DFT results

Measurements on VSi2 (P6222) find a formation enthalpy of -30 kcal/mol (298 K).
Q: What does r²SCAN give for vanadium disilicide (VSi<sub>2</sub>) (space group I4/mmm)?
A: The formation energy is -0.39 eV per atom.

Task: estimate the PBEsol result for Na2(NO2)(NO3) (space group C2).
Answer: formation energy -0.98 eV per atom

Q: What does r²SCAN give for LaSbS<sub>3</sub> (space group Pnma)?
A: The formation energy is -1.38 eV per atom.

Task: estimate the r²SCAN result for LiMgGa intermetallic (space group P3m1).
Answer: formation energy -0.20 eV per atom